Simulation summary

We ran DFT (r2SCAN) on Zr4WN5 [R-3m, no. 166] and found that its V/N is 11.6 Å³/atom.
When thallium(I) orthovanadate [Imm2, no. 44] is calculated with PET-OMAD-S (machine-learned potential), the V/N is 19.1 Å³/atom.
We ran PET-MAD-S 1.6 (machine-learned potential) on Mo2As3 [C2/m, no. 12] (+1.6% (001) biaxial strain) and found that its V/N is 18.2 Å³/atom.
When La4FeCuCo2Ge8 [Cm, no. 8] (-1.5% (001) biaxial strain) is calculated with hybrid DFT (HSE06), the V/N is 19.0 Å³/atom.